Computed values

- polar orthorhombic Hf₀.₅Zr₀.₅O₂ (space group Pca2_1) with 9.38% of the cations replaced by Y and 9.38% by V, zero pressure, single Hf₁₃Zr₁₃Y₃V₃O₆₄ SQS realization, uniform (no nucleation or domain walls) switching through the tetragonal phase: r2SCAN+rVV10 (remark: the polar phase is strongly distorted) transition-state cell volume normalized per cation site 33.81 Å3, calculated band-gap energy (at the transition state) 2.46 eV